First-principles data

- ZnHgTe2 (P3m1), -1.5% biaxial strain in the (11-20) plane: DFT-PBEsol energy relative to the unstrained cell 3.151 meV/atom, mean in-plane stress, positive in tension -1.079 GPa
- SrPtP (P-6m2): DFT (LDA) density of states within about 0.2 eV of the Fermi level 0.433 states/eV per atom, mean Fermi velocity 6.492 10⁵ m/s
- HfMoN2 (P312): PET-OMat-S (machine-learned potential) shear modulus (Hill average) 150.0 GPa, Young's modulus (Hill average) 383.0 GPa, elastic constant C11 417.2 GPa, elastic constant C12 179.5 GPa, elastic constant C13 202.5 GPa, elastic constant C33 626.8 GPa
- SrGaAlTeSe₃ (Aem2): DFT-PBEsol hole mass (harmonic mean over directions) 0.651 m_e, shear modulus (Hill average) 18.51 GPa, Young's modulus (Hill average) 46.34 GPa, Poisson's ratio (Hill average) 0.252, longitudinal speed of sound in a polycrystal 3.436 km/s